According to LAK on r²SCAN geometries, an O atom (bonded to 1 In, 1 Ga and 1 Zn at 1.78 to 2.16 Å) in a-InGaZnO4 model prepared by cooling at 270 K/ps (pristine, quenched model 2) (remark: such values missed their lab check; a learned potential made the glass) has a nuclear quadrupole coupling constant C_Q of ¹⁷O of 4.20 MHz.